## InAl2GaAs2P2 (space group #25)
GGA-PBEsol results
energy of mixing ΔE_mix (reference states: InGa3As2P2 and InAl3As2P2, both in space group Pmm2): 0.207 meV atom⁻¹

## InAlGa2As2P2 (space group #6)
r2SCAN0 results
remark: doubtful: it includes the strain energy of another functional's geometry
energy of mixing ΔE_mix (reference states: InGa3As2P2 and InAl3As2P2, both in space group Pmm2): -0.263 meV atom⁻¹